Simulation summary

Crystal & Symmetry & Case & Functional & Optical absorption threshold at 10 per micron [eV] & Spectral reflectance at 589 nm [%] & Real refractive index (589 nm) & Extinction coefficient at 589 nm & Real refractive index (193 nm) & Extinction coefficient at 193 nm \\
\hline
rhombohedral Rb$_2$KCu$_3$Bi$_2$ & R-3m, rhombohedral & in the unit cell of Rb$_2$KCu$_3$Sb$_2$ & DFT-PBEsol & 1.580 & 45.50 & 4.126 & 2.002 & 0.928 & 1.562 \\